DFT results

Calculations on Zr substituting for Ta (site 1 of 2) in Ta3V2CN4 in P-6m2 (1 in 12) with PBEsol yield a density of states within about 0.4 eV of the Fermi energy of 0.449 states/eV per atom.
With HSE06, we obtain for Ta8Nb3 in C2/m a density of states within about 0.4 eV of the Fermi energy of 1.120 states/eV per atom.
Calculations on Ti2CrIr in Fm-3m with r2SCAN yield a density of states within about 0.4 eV of the Fermi energy of 0.639 states/eV per atom, a spin polarization ratio near the Fermi energy of -74.16 % and a maximum spin magnetic moment on a single atom of 1.750 Bohr magnetons.
Calculations on a neutral V vacancy (site 1 of 3) in V3Rh5 in Amm2 (32-atom cell) with HSE06 yield a density of states within about 0.4 eV of the Fermi energy of 0.506 states/eV per atom, a spin polarization ratio near the Fermi energy of 21.90 %, a total spin magnetic moment of the cell of 12.62 Bohr magnetons and a maximum spin magnetic moment on a single atom of 2.020 Bohr magnetons.
With PBEsol, we obtain for a substitutional iron impurity at the molybdenum site (FeMo) (next to 1 Mo, 3 Ta and 4 W) in Ta2W3Mo4 in P-3m1 (1 in 16) a density of states within about 0.4 eV of the Fermi energy of 0.488 states/eV per atom, a spin polarization ratio near the Fermi energy of 9.09 % and a maximum spin magnetic moment on a single atom of 1.565 Bohr magnetons.
Calculations on a substitutional antimony impurity at the titanium site (SbTi) in CaTi2O4 in Cmcm (1 in 12) with r2SCAN yield a density of states within about 0.4 eV of the Fermi energy of 0.383 states/eV per atom.
Calculations on Pt2Ni5Al7 in P2/m with TPSS yield a density of states within about 0.4 eV of the Fermi energy of 0.397 states/eV per atom.
Calculations on a substitutional yttrium impurity at the gadolinium site (YGd) (15-fold site) in Gd2Ni12As7 in P-6 (1 in 4) with r2SCAN yield a density of states within about 0.4 eV of the Fermi energy of 0.563 states/eV per atom, a spin polarization ratio near the Fermi energy of -3.50 %, a total spin magnetic moment of the cell of 21.63 Bohr magnetons and a maximum spin magnetic moment on a single atom of 7.110 Bohr magnetons.
With r2SCAN, we obtain for neutral copper on the sulfur site (CuS) (6-fold site) in Nb2CuCS2 in P3m1 (24-atom cell) a density of states within about 0.4 eV of the Fermi energy of 0.287 states/eV per atom.
Calculations on the neutral chromium vacancy (Vac_Cr) (next to 2 Cr and 6 V) in V3Cr5 in Im-3m (32-atom cell) with PBEsol yield a density of states within about 0.4 eV of the Fermi energy of 0.879 states/eV per atom.
Calculations on PrB4 in P4/mbm with rMS-RPBEl yield a density of states within about 0.4 eV of the Fermi energy of 0.673 states/eV per atom, a spin polarization ratio near the Fermi energy of 76.61 % and a maximum spin magnetic moment on a single atom of 1.828 Bohr magnetons.
Calculations on a substitutional indium impurity at the gallium site (InGa) in Ca5PdGa2 in Fmmm (1 in 8) with HSE06 (remark: doubtful: it relaxed to a cell whose proportions differ from the given one's by over 8%) yield a density of states within about 0.4 eV of the Fermi energy of 0.583 states/eV per atom.
Calculations on V7Co in Im-3m with r2SCAN+rVV10 yield a density of states within about 0.4 eV of the Fermi energy of 1.237 states/eV per atom.
Calculations on a 2D sheet of V2Te3 with PBEsol yield a density of states within about 0.4 eV of the Fermi energy of 0.650 states/eV per atom.
With PBEsol, we obtain for a neutral Ga vacancy (site 1 of 3) in La4Ga3Sn in Pmm2 (32-atom cell) a density of states within about 0.4 eV of the Fermi energy of 1.059 states/eV per atom.
With AM05, we obtain for L10 NbIr a density of states within about 0.4 eV of the Fermi energy of 0.820 states/eV per atom.
Calculations on a substitutional nitrogen impurity at the oxygen site (NO) in AgCu2O4 in C2/c (1 in 16) with LDA yield a density of states within about 0.4 eV of the Fermi energy of 0.387 states/eV per atom.
With PBEsol, we obtain for Mn substituting for Ni in LaSc2Ni in P4/mmm (1 in 8) a density of states within about 0.4 eV of the Fermi energy of 1.167 states/eV per atom.
Calculations on a 2D sheet of TaSnSSe3 with PBEsol yield a density of states within about 0.4 eV of the Fermi energy of 0.334 states/eV per atom.
Calculations on Mn substituting for Cu (next to 6 Co and 6 Cu) in Co3Ag3Cu2 in R3m (12.5% Mn) with r2SCAN+rVV10 yield a density of states within about 0.4 eV of the Fermi energy of 0.547 states/eV per atom, a spin polarization ratio near the Fermi energy of -51.83 %, a total spin magnetic moment of the cell of 26.47 Bohr magnetons and a maximum spin magnetic moment on a single atom of 3.748 Bohr magnetons.
With SOGGA, we obtain for a substitutional germanium impurity at the gold site (GeAu) in fluorite-type AuIn2 (1 in 8) a density of states within about 0.4 eV of the Fermi energy of 0.344 states/eV per atom.
With PBEsol, we obtain for Y4Ag3Ga in R-3m a density of states within about 0.4 eV of the Fermi energy of 0.853 states/eV per atom.
With r2SCAN-L, we obtain for a substitutional rhenium impurity at the palladium site (RePd) (site 2 of 2) in TiAl3-type TaPd3 (3.7% Re) a density of states within about 0.4 eV of the Fermi energy of 0.499 states/eV per atom.
With HSE06, we obtain for LaFeAl4 in Pmma a density of states within about 0.4 eV of the Fermi energy of 0.426 states/eV per atom.
With PBEsol, we obtain for HfVGa in I4/mmm a density of states within about 0.4 eV of the Fermi energy of 0.885 states/eV per atom.
Calculations on Hf2Zr2C3O in R-3m with BEEF-vdW yield a density of states within about 0.4 eV of the Fermi energy of 0.294 states/eV per atom.
Calculations on Mo4GaS8 in F-43m with LDA (remark: doubtful: the cells may differ in a second way, such as a distortion that only some of them made, so their differences needn't come from the stated change) yield a density of states within about 0.4 eV of the Fermi energy of 0.540 states/eV per atom.
With OFR2, we obtain for Si6CSn4Ge in P1 a density of states within about 0.4 eV of the Fermi energy of 0.081 states/eV per atom.
With LDA, we obtain for Fe2Te in P-3m1 a density of states within about 0.4 eV of the Fermi energy of 1.091 states/eV per atom, a spin polarization ratio near the Fermi energy of -30.50 % and a maximum spin magnetic moment on a single atom of 2.345 Bohr magnetons.
Calculations on a substitutional silicon impurity at the tin site (SiSn) in yuanjiangite (AuSn) (12.5% Si) with MS1 yield a density of states within about 0.4 eV of the Fermi energy of 0.355 states/eV per atom.
With r2SCAN+SOC, we obtain for Sc2SbSe in Pnma a density of states within about 0.4 eV of the Fermi energy of 0.497 states/eV per atom.
With r2SCAN-L, we obtain for BaNiRuGe2 in I-4m2 a density of states within about 0.4 eV of the Fermi energy of 0.380 states/eV per atom.